DFT results

- a-InGaZnO4 (cooling rate 3 K/ps), O atom (bonded to 1 Ga and 3 Zn; 3.20 Å from the defect) at an O vacancy holding two H (charge +2; as one H on metal and a hydroxyl; the missing O was bonded to 2 In, 1 Ga and 1 Zn; nearest metals Ga at 1.9 Å, Zn at 2.1 Å, In at 2.3 Å, In at 2.5 Å and Zn at 3.3 Å): r²SCAN (remark: such values missed their lab check; a learned potential made the glass) ¹⁷O NMR quadrupolar coupling parameter C_Q 2.80 MHz, EFG asymmetry parameter η 0.54